[DFT-r2SCAN] Er2OsPt (Fm-3m): formation enthalpy = -0.81 eV atom⁻¹
[DFT-HSE06] nickel molybdenum oxide NiMo2O7 (P-1): formation enthalpy = -1.77 eV atom⁻¹
[DFT-HSE06] SrLa6Mn4Fe3GaO24 (R3): formation enthalpy = -2.56 eV atom⁻¹
[r²SCAN+rVV10] ZnIn2GeN4 (I-4): formation enthalpy = -0.24 eV atom⁻¹
[HSE06+D3] K3GaAs2 (Ibam): formation enthalpy = -0.56 eV atom⁻¹
[DFT-PBEsol] rubidium tungsten oxide RbWO3 (Pm-3m): formation enthalpy = -2.14 eV atom⁻¹
[DFT-r2SCAN] LiGdAg15Al7B8O32 (P1): formation enthalpy = -1.91 eV atom⁻¹
[PBE0] gadolinium indium gallium fluoride GdIn3Ga8F36 (P-3m1): formation enthalpy = -2.87 eV atom⁻¹
[DFT-r2SCAN] zirconium monoarsenide (Cmcm): formation enthalpy = -1.05 eV atom⁻¹
[r²SCAN+rVV10] NaAc3GeTe3 (I4_132): formation enthalpy = -1.56 eV atom⁻¹
[r²SCAN+rVV10] K4MgO3 (P21): formation enthalpy = -1.65 eV atom⁻¹
[DFT-r2SCAN] hafnium nitride Hf11N12 (R-3m): formation enthalpy = -1.87 eV atom⁻¹
[DFT-r2SCAN] palladium boride Pd5B (P2_1/c): formation enthalpy = -0.23 eV atom⁻¹
[r²SCAN+rVV10] Rb2InIrTe2S2 (R-3m): formation enthalpy = -0.85 eV atom⁻¹
[DFT-r2SCAN] intermetallic Ni5Pd4 (I4/mmm): formation enthalpy = 0.02 eV atom⁻¹
[r²SCAN+rVV10] BaLa2SnOS (P4/nmm): formation enthalpy = -2.22 eV atom⁻¹